DFT results

Task: estimate the rev-vdW-DF2 result for the reaction Ru(Me-amd)2(CO)2* → Ru(Me-amd)(CO)2* + Me-amd* on Ru(0001) precovered with 10.1 H per nm² (1.59 nm² cell, Me-amd: N,N'-dimethylacetamidinate) (remark: this method missed its lab check on clean surfaces' barriers; the search may have missed a lower arrangement of the layer; DFT didn't follow the whole path; the clean surface's value is doubtful).
Answer: ΔE_TS relative to the clean surface (gas-phase reference for both) 0.75 eV

Task: estimate the r2SCAN+rVV10//rev-vdW-DF2 result for the reaction Ni(iPr-amd)2* → Ni(CH3CH(CH3)NC(CH3)NC(CH3)CH3)(iPr-amd)* + H* on Al/Ni-terminated NiAl(110) precovered with 0.6 iPr-amd per nm² (1.64 nm² cell, iPr-amd: N,N'-diisopropylacetamidinate) (remark: the same calculation in rev-vdW-DF2 missed its lab check on clean surfaces' barriers; the clean surface was searched harder than the layer; it binds differently on the clean surface).
Answer: ΔE_TS relative to the clean surface (gas-phase reference for both) 1.04 eV

Q: What does optB88-vdW//rev-vdW-DF2 give for MoCl(ads) → Mo(ads) + Cl(ads) on Si-covered Mo(110) (14.3 Si atoms/nm²) (in-plane cell area 1.12 nm²) (remark: the same calculation in rev-vdW-DF2 missed its lab check on clean surfaces' barriers; the barrier may be too high, as the path starts above the reactants' lowest state; the surface itself rearranges)?
A: The ΔE_TS relative to the clean surface (gas-phase reference for both) is 0.30 eV.

Task: estimate the RPBE//rev-vdW-DF2 result for the reaction Ir(EtCp)(chd)* → Ir(cyclo[C(CHCH3)CHCHCHCH])(chd)* + H* on Ir(111) precovered with 1.2 (EtCp) per nm² (1.61 nm² cell, chd: 1,3-cyclohexadiene).
Answer: ΔE_TS relative to the clean surface (gas-phase reference for both) 0.54 eV